Simulation summary

Compound; Symmetry; Case; Method; Remark; Substitutional energy [eV]
trigonal ordered Si₀.₅Sn₀.₅; P3m1; substitutional Bi on the Sn site (next to 4 Sn), 1 out of 12; LDA; -; 0.62
monoclinic ordered Sc₀.₆In₀.₄N; C2/m; substitutional Pb on the Sc site (site 1 of 2), 1 out of 9; PET-MAD-S 1.6 (machine-learned potential); -; 6.83
TaWC; P3m1; B substituting for C, 1 in 9; PBEsol; -; -0.01
monoclinic Ga₂BP₃; Cc; substitutional Se on the P site (site 2 of 3), 1 out of 18; PBEsol+D3; doubtful: it includes the strain energy of another functional's geometry; 0.72
orthorhombic ordered TiW₀.₅Mo₀.₅Si₂; Pmm2; substitutional vanadium on the Ti site (next to 4 Mo, 6 Si and 2 Ti), 1 out of 8; r2SCAN; doubtful: it includes the strain energy of another functional's geometry; 0.55
cubic Ca₃CTe; Pm3̄m; substitutional Bi on the Te site, 1 out of 7; PBE; -; 0.64
orthorhombic AlGa₅P₆; C222; substitutional Si on the P site (next to 4 Ga), 1 out of 12; rSCAN; doubtful: it includes the strain energy of another functional's geometry; 2.08
wurtzite cadmium(II) sulfide; P6₃mc; substitutional Ga on the Cd site, 1 out of 18; MACE-MPA-0 (machine-learned potential); -; 0.19
hexagonal MoPI; P6₃mc; substitutional S on the I site, 1 out of 8; PET-OMat-S (machine-learned potential); doubtful: it includes the strain energy of another functional's geometry; -1.68
tetragonal LiKTe; P4/nmm; substitutional As on the Te site, biaxial ε∥ = -1% on (001), doping level 1/8; MACE-MPA-0+D3(BJ) (machine-learned potential); -; 2.01
cubic strontium titanium oxide; Pm3̄m; substitutional K on the Sr site, 1 out of 7; WC; doubtful: it includes the strain energy of another functional's geometry; 4.53
tetragonal Ti₂PbSrO₆; I4mm; substitutional Ag on the Pb site, 1 out of 4; PET-OMat-S (machine-learned potential); -; 2.68